r2SCAN meta-GGA predicts that AlAgYLa (space group F-43m) has a reflectance (450 nm) of 54 %, a reflectance (550 nm) of 51 %, a reflectance (633 nm) of 50 % and a reflectance (650 nm) of 50 %.
r2SCAN meta-GGA predicts that Sr2Ca2Zn3Si5 (space group P-6m2) has a unscreened plasma energy of free electrons of 3.56 eV, a least unscreened plasma energy over polarisations of 0.22 eV, a lowest plasmon of 13.12 eV, a sunlight absorbed by an opaque piece of 53 %, a daylight through a 10 nm film of 29 % and a width of hyperbolic range of 0.52 eV.
r2SCAN meta-GGA predicts that CuBaSi (space group P213) has a formation energy of -0.35 eV/atom.
r2SCAN meta-GGA predicts that Ba2Mg3In5 (space group P-4m2) has a wavelength (dip in reflectance) of 440 nm and a reflectance (dip in reflectance) of 53 %.
r²SCAN+rVV10 gives Sc2Te3 (space group R-3c) a gap slope with pressure of -58.1 meV/GPa, a theoretical gap slope with log volume of 3.12 eV, a theoretical least direct gap slope with log volume of 2.72 eV and a hydrostatic bulk modulus of 53.7 GPa.
HSE06 hybrid DFT predicts that Ta3PoI7 (space group P3m1) has a theoretical band gap of 1.07 eV.
r²SCAN+U gives Mn3MgCuO8 (space group Cm) an elastic constant (C46) of 28.5 GPa.
r2SCAN meta-GGA gives VNd3O4Se3 (space group Pm) a net moment without 4f moments of 2 μB per formula unit and a magnetisation without 4f moments of 0.11 T.
r2SCAN meta-GGA gives Zn5Au6 (space group Immm) a states at the Fermi level of 0.27 per eV per atom.
r2SCAN meta-GGA predicts that Sn3GaCu4Sr2 (space group P-4m2) has a states at the Fermi level per eV per atom of its element (Sr 4d) of 0.44, a states at the Fermi level per eV per atom of its element (Cu 3d) of 0.13, a states at the Fermi level per eV per atom of its element (Ga 4s) of 0.10, a states at the Fermi level per eV per atom of its element (Ga 4p) of 0.47, a states at the Fermi level per eV per atom of its element (Sn 5s) of 0.045 and a states at the Fermi level per eV per atom of its element (Sn 5p) of 0.56.
r²SCAN+U+rVV10 gives Fe3(PO4)2·8H2O (space group C2/m) a bulk modulus of 50 GPa.
r2SCAN meta-GGA gives MoScB2 (space group Amm2) a wavelength (dip in reflectance) of 500 nm and a reflectance (dip in reflectance) of 44 %.
HSE06 hybrid DFT gives AuI3 (space group P-1) a theoretical band gap of 0.70 eV.
r2SCAN meta-GGA predicts that recoil-free γ-ray resonance absorption by iridium-193 in IrCaK3O6 (space group R-3c) has an isomer shift against Ir metal (Ir) of 1.67 mm/s.
r2SCAN meta-GGA predicts that ZnPd3 (space group I4/mmm) has a volume of 14.5 Å³/atom.
r²SCAN+rVV10 gives C13H18N2O6 (space group P-1) a volume of 8.4 Å³/atom.
r²SCAN+rVV10 predicts that Na3Sm2SbTe6 (space group C2/m) (remark: 4f levels left out) has a theoretical least direct gap of 2.04 eV, a theoretical band gap with spin-orbit coupling of 1.78 eV and a theoretical least direct gap with spin-orbit coupling of 1.87 eV.
r2SCAN meta-GGA predicts that AgNiSe2 (space group R-3m) has a mean Bader charge (Ag) of 0.41 e, a mean Bader charge (Ni) of 0.61 e and a mean Bader charge (Se) of -0.51 e.
r²SCAN+rVV10 predicts that PuY3Na4Se8 (space group R-3m) has an energy above hull of 1 meV/atom, a cohesive energy of 4.62 eV/atom, a density of 5.03 g/cm³ and a formation energy with spin-orbit coupling of -1.930 eV/atom.
r2SCAN meta-GGA gives TiV4Fe5 (space group P4/mmm) a resistivity times mean free path along worst axis of 11.2 ×10⁻¹⁶ Ω m² and a spin polarisation of current of 56 %.
r²SCAN+rVV10 gives UAc2Rb3Te6 (space group C2/m) a field gradient Vzz (Ac) of 5.54 ×10²¹ V/m² and a field gradient's asymmetry (Ac) of 0.02.
r2SCAN meta-GGA gives Zn4Au3AgCa2 (space group P-4m2) a resistivity times mean free path along worst axis of 22.9 ×10⁻¹⁶ Ω m².
r2SCAN meta-GGA predicts that LaB3O6 (space group C2/c) has a field gradient Vzz (La) of -11.4 ×10²¹ V/m², a field gradient's asymmetry (La) of 0.69, a quadrupole coupling size (La) of 56.8 MHz and a highest NQR line (La) of 11.6 MHz.
r2SCAN meta-GGA predicts that Au2PtY (space group I-4m2) has an interband ε2 (3 eV) of 15 and an interband ε2 (5 eV) of 7.7.